[SCAN] SnO (F-43m) (remark: doubtful: the cell is unstable against strain in DFT): C11 = 71.85 GPa, C12 = 70.77 GPa, C44 = -41.10 GPa
[GFN1-xTB (tight binding)] trigonal InGa2N3 (P3m1): atomic volume = 14.3 Å^3/atom
[optB88-vdW] LaNi4Ga (P-6m2) (remark: doubtful: it includes the strain energy of another functional's geometry): formation enthalpy = -0.43 eV atom⁻¹
[MACE-MPA-0 (machine-learned potential)] YRu3Si2 (P6/mmm), -0.5% biaxial strain in the (11-20) plane: atomic volume = 16.2 Å^3/atom